At the DFT-LDA level, Fe$_2$NpSi$_2$ (I4/mmm, #139) ((001)-plane biaxial strain: +4.5%) shows a total magnetic moment per atom of 0.00 μB/atom.
At the r2SCAN meta-GGA level, C$_4$H$_{14}$I$_2$CoN$_2$O$_6$ (P2$_1$/c, #14) shows a total magnetic moment per atom of 0.10 μB/atom.
According to WC, MoCaF$_6$ (Fm$\bar{3}$m, #225) has a total magnetic moment per atom of 0.25 μB/atom.
According to PBEsol+SOC, SnMnTl$_2$Te$_4$ (I$\bar{4}$2m, #121) has a total magnetic moment per atom of 0.00 μB/atom.
According to MN15-L, tetragonal bismuth ferrite (uniaxial strain ε = +2.4% along [110]) has a total magnetic moment per atom of 0.00 μB/atom. Measurements on BiFeO3 (perovskite) find a saturation moment per atom of 0.01 μB (in a saturating field, 5 K, weak ferromagnetism of canted antiferromagnet, epitaxial film, SQUID magnetometry).
At the DFT (PBEsol) level, Fe5RhNi2 (I4/mmm) (on the lattice of Fe5RhPt2) shows a total magnetic moment per atom of 1.99 μB/atom.
At the DFT (PBEsol) level, Fe$_3$Cr (P6$_3$/mmc, #194) shows a total magnetic moment per atom of 0.22 μB/atom.
At the HSE06 hybrid DFT level, AlB2-type PuB2 (P6/mmm) (remark: not the ground state) shows a total magnetic moment per atom of 1.55 μB/atom.
According to r2SCAN-L, SnIn$_2$MnO$_6$ (R3, #146) ((10$\bar{1}$0)-plane biaxial strain: +1.5%) has a total magnetic moment per atom of 0.50 μB/atom.
According to DFT (PBEsol), HgZn$_2$Co$_3$Zr$_3$ (Amm2, #38) (Amm2 ordered phase, 33% dissimilar pairs) has a total magnetic moment per atom of 0.03 μB/atom.
According to MS-PBEl, Fe3Pt2Pd (P4/mmm) (spins up-up-down) has a total magnetic moment per atom of 0.57 μB/atom.
According to PBEsol+SOC, PtCoFeV (Pmmm, #47) (remark: doubtful) has a total magnetic moment per atom of 0.44 μB/atom.
According to PBEsol+U, GdPd2Si2 (I4/mmm) has a total magnetic moment per atom of 1.43 μB/atom.
At the rSCAN level, CuCo (P$\bar{3}$m1, #164) (at 5 GPa) shows a total magnetic moment per atom of 0.89 μB/atom.
At the PBEsol+SOC level, the calcium tungsten manganese phosphide CaWMnP₂ (I-4m2) (+2% [100] uniaxial strain) shows a total magnetic moment per atom of 0.46 μB/atom.
At the rVV10 level, CrGeO$_3$ (Pmma, #51) (ferromagnetically ordered) shows a total magnetic moment per atom of 0.75 μB/atom.
At the HSEsol level, Ni2Fe2Co2Pd (Pm) (Pm order with 46% unlike pairs) shows a total magnetic moment per atom of 1.74 μB/atom.
At the DFT-LDA level, RbGdSeS (P2/m) shows a total magnetic moment per atom of 1.75 μB/atom.
According to r2SCAN-L, V$_9$O$_{17}$ (P$\bar{1}$, #2) ((001)-plane biaxial strain: +1.5%) has a total magnetic moment per atom of 0.42 μB/atom.
According to DFT (PBEsol), FeMn$_3$Co$_4$ (Im$\bar{3}$m, #229) has a total magnetic moment per atom of 2.11 μB/atom.
According to r2SCAN meta-GGA, IrMn$_2$O$_4$ (Imma, #74) (Imma ordered phase, 62% dissimilar pairs) (remark: not the ground state) has a total magnetic moment per atom of 1.16 μB/atom.
At the HSE06 hybrid DFT level, Mn6SiGeC2 (I-42m) (remark: doubtful: it relaxed to a cell whose proportions differ from the given one's by over 8%) shows a total magnetic moment per atom of 2.37 μB/atom.
At the HSE06 hybrid DFT level, MnN$_2$Se$_2$ (P$\bar{3}$m1, #164) ((0001)-plane biaxial strain: -1.5%) shows a total magnetic moment per atom of 0.60 μB/atom.
According to DFT (PBEsol), Ni$_3$Cu$_3$V$_2$ (Pmmm, #47) has a total magnetic moment per atom of 0.62 μB/atom.
At the SCAN+rVV10 level, Fe$_3$As$_2$O$_8$ (P$\bar{1}$, #2) ((001)-plane biaxial strain: +2%) shows a total magnetic moment per atom of 0.92 μB/atom.
At the mTASK level, copper titanate (P$\bar{1}$, #2) shows a total magnetic moment per atom of 0.00 μB/atom.
At the SOGGA level, Mo$_3$VS$_7$Se (P3m1, #156) shows a total magnetic moment per atom of 0.06 μB/atom.
According to DFT (PBEsol), CsCoBr3 (P63/mmc) has a total magnetic moment per atom of 0.60 μB/atom.
According to HSE06 hybrid DFT, MnFePtNi5 (Amm2) has a total magnetic moment per atom of 1.45 μB/atom.
At the DFT-LDA level, Cr$_2$MnO$_8$ (P$\bar{3}$, #147) (parallel spin alignment) shows a total magnetic moment per atom of 0.27 μB/atom.
At the WC level, PtRhFe (I4mm, #107) (+3.6% [001]/[100] shear strain) (remark: not the ground state) shows a total magnetic moment per atom of 0.97 μB/atom.
According to r2SCAN meta-GGA, Ni$_2$Rh$_5$ (I4/mmm, #139) (at 6 GPa) has a total magnetic moment per atom of 0.33 μB/atom.